{"formula": "Mg at the Σ19 (331) symmetric tilt boundary about the [1-10] axis in fcc Cu", "case": "1 solute atom per 1.11 nm²", "xc": "RPBE", "remark": "the same calculation in r2SCAN missed its lab check", "segregation energy from a substitutional site in bulk Cu (negative if bound) (most stable site) [eV]": -0.30}